First-principles data

Calculations on tetragonal NbGeO4 [#113] (superlattice, 2/2 stacking) with r²SCAN yield a calculated energy band gap of 0.0 eV. With SOGGA, we obtain for orthorhombic AgCdZn4NiFe [#47] (superlattice, 1/1 stacking) a calculated energy band gap of 0.0 eV.